tetragonal FeGa2 (space group P4/mmm, tetragonal) was studied in DFT (r2SCAN), where its electronic DOS in a window of about ±0.2 eV centered on the Fermi energy equals 0.288 states/eV per atom, its average vF equals 6.545 10⁵ m/s, its near-EF spin polarization equals 1.59 % and its maximum atom-resolved spin moment equals 2.532 μB.